Computed values

crystal; case; functional; remark; result
a-SiO2 slab with 4.1 surface OH per nm²; reaction OH* + EtOH → OEt* + H2O (EtOH = ethanol), 1.45 nm² supercell; r²SCAN+rVV10; "one patch of a glass that a learned potential made; the slab has a lower form"; "length of the Si-O bond created by the reaction, measured in the product 1.62 Å; length of the H-O bond created by the reaction, measured in the product 0.98 Å"
aqueous cleavage of the Si-O bond of Si-OH at a corner of the cage Si4O6, whose other corners bear H (a cluster model of SiO2) by HF with H3O⁺; 1 M pre-complexed etchant, +3 explicit H2O, associative route; B3LYP-D4/C-PCM; this method missed its lab check; Gibbs free energy at 25 °C of the upper point relative to the lower point (points taken from the ωB97M-V barrier) 43.8 kJ/mol